When silver at an interstitial site (Ag_i) in ditantalum carbide in P-3m1, #164 is calculated with DFT-r2SCAN, the Bader charge of Ag is -1.45 e, the magnetic moment of Ag is 0.0 μB, the relaxation volume is 24.2 Å³, the shortest Ag-Ta distance is 2.43 Å and the shortest Ag-C distance is 2.55 Å. When Ag_i in amorphous As2Se3 (charge +1 e, most stable site in each amorphous cell, cell-averaged) is calculated with DFT-r2SCAN (remark: a learned potential made the glass; the guest binds to a flaw of the glass in some cells), the Bader charge of Ag is 0.34 e and the net spin moment is 0 μB. When silver diffusion by exchange with a vacancy in titanium(III) nitride in Fm-3m, #225 (on the Ti sublattice, in a pair with one Ti vacancy) is calculated with DFT-r2SCAN, the Bader charge of Ag (in the lowest state) is 0.57 e, the magnetic moment of Ag (in the lowest state) is 0.0 μB, the relaxation volume (in the lowest state) is 3.7 Å³ and the shortest Ag-N distance (in the lowest state) is 2.12 Å. When silver hopping between interstitial positions in hafnium(III) nitride in Fm-3m, #225 is calculated with DFT-r2SCAN, the Bader charge of Ag (at the transition state) is 0.10 e, the magnetic moment of Ag (at the transition state) is 0.0 μB, the relaxation volume (at the transition state) is 27.2 Å³, the shortest Ag-N distance (at the transition state) is 1.97 Å and the shortest Ag-Hf distance (at the transition state) is 2.29 Å. We ran DFT-r2SCAN on an extra Ag atom in amorphous Ta75Si25 (relaxed from the largest voids, mean over sites) (remark: a learned potential made the glass) and found that its Bader charge of Ag (at the easiest hop's saddle) is -0.99 e, its Bader volume of Ag (at the easiest hop's saddle) is 18.2 Å³, its magnetic moment of Ag (at the easiest hop's saddle) is 0.0 μB and its distance from Ag to its nearest atom (at the easiest hop's saddle) is 2.46 Å. When substitutional silver on an tantalum site in a-Ru37Ta37N26 (mean value over the sites sampled) is calculated with DFT-r2SCAN (remark: a learned potential made the glass), the Bader charge of Ag is 0.01 e, the Bader volume of Ag is 16.9 Å³, the magnetic moment of Ag is 0.0 μB and the distance from Ag to its nearest atom is 2.29 Å. When Ag_i in amorphous Na2Si2O5 (charge +2 e, most stable site in each amorphous cell, cell-averaged) is calculated with DFT-r2SCAN (remark: a learned potential made the glass), the Bader charge of Ag is 0.97 e and the net spin moment is 1 μB. When single Ag atom on suspended pristine single-layer h-BN, 2% biaxial tension applied (relaxed adsorption geometry) is calculated with r²SCAN+rVV10, the Bader charge of Ag is 0.01 e, the Hirshfeld moment of Ag is 0.84 μB, the net spin moment is 1 μB and the shortest Ag-B distance is 2.69 Å.